DFT results

When an O atom (neighbours Ga at 1.79 Å (which has 4 O), Zn at 1.98 Å (3 O), In at 2.11 Å (6 O); 3.61 Å from the defect) at an O vacancy holding one H (charge -1; as H on metal; the missing O was bonded to 1 In, 1 Ga and 2 Zn; nearest metals Ga at 2.0 Å, In at 2.1 Å, Zn at 2.3 Å, Zn at 2.4 Å and In at 3.6 Å) in amorphous InGaZnO4 is calculated with HSE06 ΔSCF on r2SCAN geometries (remark: not checked against measurements; a learned potential made the glass; it may ionize in a larger cell; metals trap two of the electrons, and in HSE06 such forms are almost never as stable as charge +1; without the cell's charged background, about 0.2 eV higher per unit of positive charge), the oxygen 1s core-level binding energy minus its mean value in the film without defects is -0.82 eV.